DFT results

DD-RSH-CAM gives a Ru_Zr center in t-zirconium dioxide a 300 K emission peak width (FWHM) for capture of a VBM hole by the -1 charge state of 0.66 eV.
DD-RSH-CAM gives a C_i center in zeta-niobium(V) oxide (remark: a lower state may be missing; this method missed its lab check on levels) a 300 K emission peak width (FWHM) for capture of a VBM hole by the +3 charge state of 0.79 eV.
DD-RSH-CAM gives a Hf_Al center in ordered Sc0.125Al0.875N (space group No. 8) (alloy with ordered site occupancy, 2a crystallographic site with 4 adjacent nitrogen atoms, 1.91 Å away on average) (remark: a lower state may be missing; this method missed its lab check on levels) a 300 K emission peak width (FWHM) for capture of a VBM hole by the 0 charge state of 0.67 eV.
DD-RSH-CAM predicts that an Au_Ga center in alpha-gallium(III) oxide has an emission FWHM at 300 K for electron capture in charge state +1 of 0.85 eV.
DD-RSH-CAM predicts that a Ru_Al center in AlSb (aluminum antimonide) (remark: a charge may not be stable) has a 300 K emission peak width (FWHM) for capture of a VBM hole by the -1 charge state of 0.24 eV.
DD-RSH-CAM predicts that a C_Sn center in rutile stannic oxide has a 300 K emission peak width (FWHM) for capture of a VBM hole by the 0 charge state of 0.73 eV.
HSE06 gives Zr on Cd's site in zinc-blende CdS (space group F-43m) a 300 K emission peak width (FWHM) for capture of a VBM hole by the +1 charge state of 0.37 eV.
HSE06 predicts that a Sb_Ge center in cristobalite-like germanium diselenide (space group No. 122) (remark: a charge may not be stable; this method missed its lab check on levels) has an emission FWHM at 300 K for electron capture in charge state 0 of 0.39 eV.
DD-RSH-CAM gives a Mg_B center in zincblende boron phosphide (remark: this method missed its lab check on levels) an emission FWHM at 300 K for electron capture in charge state 0 of 0.27 eV.
HSE06 predicts that a Zr_Y center in YAG (yttrium aluminum garnet) (remark: this method missed its lab check on levels) has a 300 K emission peak width (FWHM) for capture of a VBM hole by the 0 charge state of 0.67 eV.
DD-RSH-CAM gives an In_Si center in alpha-silicon nitride (6c Wyckoff site, 4 N neighbors, mean distance 1.74 Å) (remark: a charge may not be stable; this method missed its lab check on levels) an emission FWHM at 300 K for electron capture in charge state 0 of 0.74 eV.
HSE06 gives a Ru_i center in ZnTe (zinc telluride) (remark: a lower state may be missing; this method missed its lab check on levels) an emission FWHM at 300 K for electron capture in charge state +1 of 0.32 eV.
DD-RSH-CAM predicts that a B_i center in rutile titania (space group No. 136) (remark: a lower state may be missing; this method missed its lab check on levels) has a 300 K emission peak width (FWHM) for capture of a VBM hole by the +2 charge state of 0.77 eV.
DD-RSH-CAM predicts that a W_Ce center in cubic cerium dioxide has a 300 K emission peak width (FWHM) for capture of a VBM hole by the +1 charge state of 0.67 eV.
DD-RSH-CAM gives Ru on In's site in bixbyite In2O3 (space group Ia-3) (on the 8a site with 6 O neighbours at a mean 2.18 Å) a 300 K emission peak width (FWHM) for capture of a VBM hole by the +1 charge state of 0.60 eV.
HSE06 gives a Sb_Si center in Si2CN4 (silicon carbodiimide nitride) (space group No. 41) (remark: a charge may not be stable; this method missed its lab check on levels) an emission FWHM at 300 K for electron capture in charge state 0 of 0.80 eV.
HSE06 predicts that a C_Si center in quartz (silicon dioxide) (space group No. 154) (remark: a charge may not be stable) has an emission FWHM at 300 K for electron capture in charge state +1 of 1.11 eV.
DD-RSH-CAM gives a Se_C center in C (carbon) (space group No. 227) a 300 K emission peak width (FWHM) for capture of a VBM hole by the +1 charge state of 0.59 eV.
HSE06 predicts that a B_C center in 4H-silicon carbide (site 2a, first coordination shell 4 × Si, average site–Si distance 1.89 Å) (remark: a charge may not be stable; not checked against measurements) has an emission FWHM at 300 K for electron capture in charge state 0 of 0.46 eV.
HSE06 predicts that an As_Hf center in CdI2-type hafnium disulphide (remark: may be too shallow; a less sure level; this method missed its lab check on levels) has an emission FWHM at 300 K for electron capture in charge state 0 of 0.34 eV.
DD-RSH-CAM predicts that a Ti_Ga center in GaN (gallium(III) nitride) (remark: this method missed its lab check on levels) has a 300 K emission peak width (FWHM) for capture of a VBM hole by the 0 charge state of 0.60 eV.
DD-RSH-CAM predicts that Mo on Ti's site in tetragonal PbTiO3 (space group P4mm) has an emission FWHM at 300 K for electron capture in charge state +2 of 0.68 eV.
DD-RSH-CAM gives a Ti_i center in AlAs (aluminum arsenide) (remark: a lower state may be missing; this method missed its lab check on levels) an emission FWHM at 300 K for electron capture in charge state +2 of 0.24 eV.
DD-RSH-CAM gives H on C's site in B4C (space group Cm) (on the 2a site with 4 B neighbours at a mean 1.56 Å) (remark: this method missed its lab check on levels) an emission FWHM at 300 K for electron capture in charge state 0 of 0.55 eV.